## Ti2V2C3 (C2/m), (31-1) surface
PET-MAD, on structures that it relaxed and DFT didn't results
remark: on (31−1), with the saddle 1.41 eV below the gas
activation energy for dissociative chemisorption of CO(g) (ML potential energies and geometries): 0.00 eV

## Mn<sub>6</sub>Co<sub>5</sub>Ge(0001) surface (P3m1)
PET-MAD, on structures that it relaxed and DFT didn't results
remark: on the Co side of (0001), with the saddle 1.45 eV below the gas
activation energy for dissociative chemisorption of CO(g) (ML potential energies and geometries): 0.00 eV